Simulation summary

Measurements on undoped BaO (Fm-3m) find a band gap of 3.9 eV. We ran r2SCAN on Ce substituting for Ba in rock-salt BaO (Fm-3m) (12.5% Ce) (remark: doubtful: the moment doesn't fit the electron count, so bands are partly filled on this k-mesh) and found that its calculated widest gap in the density of states around EF is 1.909 eV and its calculated HOMO-LUMO gap is 0.000 eV.